{"formula": "2H-tungsten(IV) selenide", "case": "under +6.75% shear between [11̄00] and [112̄0]", "xc": "rev-vdW-DF2", "lowest optical phonon at the zone centre (negative if imaginary) [cm⁻¹]": 17.01}
{"formula": "diyttrium triselenide", "sg": "C2/m", "case": "-1.5% biaxial strain parallel to (001)", "xc": "HSE06", "lowest optical phonon at the zone centre (negative if imaginary) [cm⁻¹]": 77.29}
{"formula": "Pd₇Te", "sg": "Fm3̄m", "xc": "GFN1-xTB (tight binding)", "lowest optical phonon at the zone centre (negative if imaginary) [cm⁻¹]": 63.10}
{"formula": "tetrapalladium sulfide", "sg": "P4̄2₁c", "case": "+2.4% axial strain in the [100] direction", "xc": "PBEsol", "lowest optical phonon at the zone centre (negative if imaginary) [cm⁻¹]": 61.80}
{"formula": "Mg₃Pd₆Ag₂Au", "sg": "C2/m", "case": "+0.8% biaxial strain parallel to (001)", "xc": "r2SCAN", "lowest optical phonon at the zone centre (negative if imaginary) [cm⁻¹]": 51.48}
{"formula": "TiRuIrAl", "sg": "F4̄3m", "xc": "HSE06", "lowest optical phonon at the zone centre (negative if imaginary) [cm⁻¹]": 224.7}
{"formula": "trirutile zinc tantalate", "case": "-1.5% axial strain in the [001] direction", "xc": "r2SCAN", "lowest optical phonon at the zone centre (negative if imaginary) [cm⁻¹]": 28.35, "mean electronic relative permittivity": 5.076, "long-wavelength refractive index (mean over directions)": 2.253, "birefringence (extraordinary less ordinary index)": 0.071}
{"formula": "ordered Hg₀.₂₅Mg₀.₇₅Se", "sg": "P4̄3m", "xc": "PBEsol", "lowest optical phonon at the zone centre (negative if imaginary) [cm⁻¹]": 38.39, "mean electronic relative permittivity": 6.112, "long-wavelength refractive index (mean over directions)": 2.472, "birefringence (extraordinary less ordinary index)": 0.000}
{"formula": "ordered Sn₀.₁₂₅Ge₀.₁₂₅Si₀.₇₅", "sg": "R3m", "xc": "PBEsol", "lowest optical phonon at the zone centre (negative if imaginary) [cm⁻¹]": 80.04, "mean lattice thermal conductivity at 300 K [W/(m K)]": 34.29, "lattice thermal conductivity across the c axis at 300 K [W/(m K)]": 34.09, "lattice thermal conductivity along the c axis at 300 K [W/(m K)]": 34.68, "mean lattice thermal conductivity at 300 K with a single isotope of each element [W/(m K)]": 37.81}
{"formula": "Cu2TiAs2", "sg": "P-3m1", "xc": "PBEsol", "lowest optical phonon at the zone centre (negative if imaginary) [cm⁻¹]": 94.61}
{"formula": "AuSn₂", "sg": "Pnnm", "xc": "r2SCAN", "lowest optical phonon at the zone centre (negative if imaginary) [cm⁻¹]": 48.99}
{"formula": "CaPbCdO2ICl", "sg": "Cm", "xc": "r2SCAN", "lowest optical phonon at the zone centre (negative if imaginary) [cm⁻¹]": 52.46, "mean electronic relative permittivity": 4.335, "long-wavelength refractive index (mean over directions)": 2.082}
{"formula": "ordered Cd₀.₆Hg₀.₄Se", "sg": "R3m", "xc": "Stillinger-Weber (force field)", "lowest optical phonon at the zone centre (negative if imaginary) [cm⁻¹]": 31.48}
{"formula": "InPd", "sg": "P6₃/mmc", "case": "lattice parameters set to InCu values", "xc": "rev-vdW-DF2", "lowest optical phonon at the zone centre (negative if imaginary) [cm⁻¹]": 102.6}
{"formula": "SbAsN₆", "sg": "R3", "case": "+1.5% axial strain in the [112̄0] direction", "xc": "PBEsol", "lowest optical phonon at the zone centre (negative if imaginary) [cm⁻¹]": 119.8}
{"formula": "ordered Mg₀.₅Hg₀.₅Se", "sg": "Pmn2₁", "xc": "PBEsol", "lowest optical phonon at the zone centre (negative if imaginary) [cm⁻¹]": 22.22}
{"formula": "NiIn₂SnBi", "sg": "P3m1", "xc": "PET-OMat-S (machine-learned potential)", "lowest optical phonon at the zone centre (negative if imaginary) [cm⁻¹]": 49.69}
{"formula": "Ti2CoH2", "sg": "I4/mmm", "xc": "r2SCAN", "lowest optical phonon at the zone centre (negative if imaginary) [cm⁻¹]": 197.8}
{"formula": "silicon(IV) fluoride", "sg": "I4̄3m", "case": "at p = 6 GPa", "xc": "rVV10", "lowest optical phonon at the zone centre (negative if imaginary) [cm⁻¹]": 204.4}
{"formula": "Zr₂As", "sg": "I4/mmm", "xc": "HSE06", "lowest optical phonon at the zone centre (negative if imaginary) [cm⁻¹]": 93.84}
{"formula": "Fe3SnAl2", "sg": "P4/mmm", "xc": "r2SCAN", "remark": "doubtful: it relaxed to a cell whose proportions differ from the given one's by over 8%", "lowest optical phonon at the zone centre (negative if imaginary) [cm⁻¹]": 89.02}
{"formula": "RbKMgH₄", "sg": "I4mm", "case": "at p = 10 GPa", "xc": "PBEsol", "lowest optical phonon at the zone centre (negative if imaginary) [cm⁻¹]": 115.0, "mean electronic relative permittivity": 3.595, "long-wavelength refractive index (mean over directions)": 1.896, "birefringence (extraordinary less ordinary index)": -0.022}
{"formula": "MgY₃C", "sg": "Pm3̄m", "xc": "SevenNet-0 (machine-learned potential)", "lowest optical phonon at the zone centre (negative if imaginary) [cm⁻¹]": 96.15}
{"formula": "AsTe₃", "sg": "Pmmm", "case": "lattice parameters set to SbTe₃ values", "xc": "PBEsol", "lowest optical phonon at the zone centre (negative if imaginary) [cm⁻¹]": -66.18}